crystal; space group; system; theory; intragranular κ_lat along the a axis (grain size 100 nm) [W/(m·K)]; phonon thermal conductivity in the b direction inside one 100 nm grain [W/(m·K)]; lattice contribution to the thermal conductivity along c within one grain of size 100 nm [W/(m·K)]
SrCa2BiN; P4/mmm; at 300 K; r2SCAN+rVV10; 3.8; 3.8; 2.7
Sr2LaSbO6; P21/c; at 600 K; r²SCAN; 1.3; 1.2; 1.2
ZnHfN2; P3m1; at 600 K; r²SCAN; 3.8; 3.8; 2.0
BeAs2; P21/c; at 600 K; r²SCAN; 4.9; 6.5; 11
CdAs2O6; P-31m; at 300 K; r²SCAN; 11; 11; 4.1
YInTeSe; R3m; at 300 K; r2SCAN+rVV10; 0.87; 0.87; 0.44
Nd3BeCrS7; P63; at 300 K; r²SCAN; 1.2; 1.2; 2.6
HoPS; Pnma; at 300 K; r²SCAN; 5.1; 6.3; 2.0